{"formula": "CuS2Y", "sg": "Pnma", "xc": "r2SCAN", "average Bader charge of Y [e]": 2.02, "average Bader charge of Cu [e]": 0.49, "average Bader charge of S [e]": -1.25}
{"formula": "Cs4KLiFe2F12", "sg": "R-3m", "xc": "r2SCAN+U", "shear elastic modulus [GPa]": 15.6, "E-modulus [GPa]": 40.8, "ν": 0.30, "density [g cm⁻³]": 4.25, "bulk modulus −V(∂P/∂V) [GPa]": 34.8, "universal elastic anisotropy index": 0.09}
{"formula": "Fe7Ge4", "sg": "P-6m2", "xc": "r2SCAN", "E_form [eV/atom]": 0.0}
{"formula": "Cl6MgMnRb", "sg": "C2", "xc": "r2SCAN+U+rVV10", "E_form [eV/atom]": -1.8}